formula  case  theory  remark  ΔQ (+1/0) [amu^½ Å]  largest single-atom relaxation between charge states +1 and 0 [angstrom]
Si  Pt_Si-Na_i, net spin 0 μB at charge +1 and 1 μB at charge 0  HISS  the spin is unsure  2.76  0.19